Simulation summary

| crystal | space group | system | theory | remark | result | measured |
|---|---|---|---|---|---|---|
| Li6Mg5Ni14Cu4Bi16(0001) surface | No. 166 | - | RPBE | - | RPBE molecular adsorption energy of H2 -0.06 eV | - |
| La5Sn4 | Pnma | elements: metals | r²SCAN | - | E_form of the lowest-energy stoichiometric antisite pair 2.81 eV | - |
| RaHfSe3 | No. 62 | - | r2SCAN+rVV10 | - | average volume per atom 28 Å³/atom | - |
| Rb2NiAs2(0 1 0) surface | No. 63 | slab: large | the study of adsorption in HSE06 (starting from r2SCAN's structures) | - | adsorption energy E_ads of CO calculated with the HSE06 hybrid functional -0.30 eV | - |
| Y4Rh2N | P4/mmm | - | r²SCAN | - | average volume per atom 20 Å³/atom | - |
| ZrCl4 (zirconium chloride) | No. 14 | - | r2SCAN+rVV10 | - | modulus of rigidity (G) 12 GPa; Young's modulus 28 GPa | - |
| U3Zr2C5 | No. 12 | NM calculation | r²SCAN | - | density ρ 11.10 g/cm3; E_coh 7.13 eV per atom; N(EF) 0.75 per eV per atom | - |
| BaSr5Al20Si4 | P4/mmm | (001) surface, another cut | r²SCAN | - | surface formation energy 0.8 J/m^2 | - |
| NbPtAl | P63/mmc | - | r²SCAN | - | net magnetization 0.0 μB/atom | - |
| Mg4RuO5 | No. 12 | - | r²SCAN | - | compression modulus 182 GPa | - |
| Mg3Mn4ScTi4O16 | P2/m | - | r²SCAN | - | maximum on-site magnetic moment 3.96 μB; magnetisation μ0M 0.00 T; magnetic energy difference ΔE = E_other − EFM (lowest-energy other order) -16.4 meV per magnetic atom | - |
| Sn3O4 (tritin tetraoxide) | No. 14 | - | r2SCAN+rVV10 (on a learned potential's structures, which DFT didn't relax again where its forces were small, with any size correction from that potential's own relaxations) | - | migration energy for vacancy-mediated O diffusion along the most favorable pathway 0.75 eV | - |
| Y2CdGa3Ge(1 9 0) surface | No. 63 | - | r²SCAN | - | surface formation energy 0.9 J/m^2 | - |
| Ba2CuGa | No. 194 | - | rev-vdW-DF2 | - | average volume per atom 37 Å³/atom | - |
| NbCoAl | No. 62 | - | r²SCAN | - | maximum on-site magnetic moment 1.69 μB; magnetisation μ0M 0.54 T; absolute value of the spin polarization at EF 40 %; magnetic energy difference ΔE = E_other − EFM (lowest-energy other order) 21 meV per magnetic atom | - |
| CaLa2Mg3Ag3As6 | No. 157 | - | r²SCAN | - | ΔEf -0.9 eV per atom | - |
| ReIrAl3 | I41/amd | - | r²SCAN | - | net magnetization 0.0 μB/atom | - |
| CaAg4PbBi2Cr16O56 | No. 79 | - | r²SCAN | - | average volume per atom 14 Å³/atom | - |
| MoZn4In8Sn3Sb15Te | No. 6 | - | r2SCAN+rVV10 | - | ΔEf -0.1 eV per atom | - |
| Si17O6N14 | No. 4 | compare: mixture | PBEsol against the same mixture relaxed again | - | E(compound) − E(competing-phase mixture) in PBEsol 29 meV per atom | - |
| LiGdHg14Be4Se20 | P1 | - | r2SCAN+rVV10 | - | density ρ 7.34 g/cm3; formation energy ΔEcp relative to the most competing phases 64 meV per atom; E_coh 2.63 eV per atom | - |
| Bi8Ge6O23(O2) | No. 1 | - | HSE06 | - | net magnetization 0.0 μB/atom | - |
| ZrSiO4 (zirconium(IV) silicate) | No. 141 | - | r²SCAN | - | r2SCAN electronic dielectric constant 3.88 | electronic permittivity 3.84 (zircon, at optical frequencies, approximate) |
| Cu3MoAsSe3 | No. 44 | - | r²SCAN | - | ΔEf -0.3 eV per atom | - |
| NbRuSi2 | Pnnm | - | r²SCAN | - | average volume per atom 14 Å³/atom | - |
| VNiB3 | Cmcm | (010) surface, no spin | PBEsol | - | surface formation energy 2.0 J/m^2 | - |
| Sc5ON4 | I4/m | - | r²SCAN | - | net magnetization 0.0 μB/atom | - |
| ScTaGe(10-10) surface | No. 189 | - | r²SCAN | - | surface formation energy 1.8 J/m^2 | - |
| ZnSc4Hf(AsO4)6(1 1 6) surface | No. 8 | - | r²SCAN | may be polar | surface formation energy 0.9 J/m^2 | - |
| Ni3Ta7O20 | P2/c | - | r²SCAN | - | ΔEf -2.6 eV per atom | - |
| AuCrO2 | No. 166 | - | r2SCAN+U | - | net magnetization 0.0 μB/atom | - |
| Cd6GeTe8 | P-42m | - | r2SCAN+rVV10 | - | density ρ 5.69 g/cm3; E_coh 2.55 eV per atom | - |